Simulation summary

MoSeTe [No. 186] by PBE+D3(BJ) -> lowest zone-centre optic mode frequency (negative when imaginary) 31.32 cm-1